Computed values

| compound | system | theory | remark | result |
|---|---|---|---|---|
| alpha-Al2O3 | Hf(Al)–Ge(Al), charge +1, spin 1/2, about C3 symmetry, nucleus: Al with 6 O at 1.83 to 1.98 Å, 3.4 Å from the atom with the most spin, mean of 3 alike | HSE06 | this charge is never the stable one | ²⁷Al quadrupolar coupling constant 2.90 MHz; η 0.59; spin density integrated over the atom's Voronoi cell 0.002 electrons; integrated s spin density inside the atomic PAW sphere 0.001 electrons; atomic p spin population ρ_p (PAW sphere) 0.001 electrons; d contribution to the site's PAW-sphere spin magnetisation 0.001 electrons |
| wurtzite AlN | Zn(Al)–Be(Al), charge +1, spin 3/2, about Cs symmetry, nucleus: Al with 4 N at 1.87 to 1.92 Å, 3.79 Å from the atom with the most spin, mean of 2 alike | r2SCAN on HSE06 geometries | a lower, rearranged state exists; a state with opposed spins is lower; the ground state is unsure | ²⁷Al quadrupolar coupling constant 3.74 MHz; spin density integrated over the atom's Voronoi cell -0.003 electrons |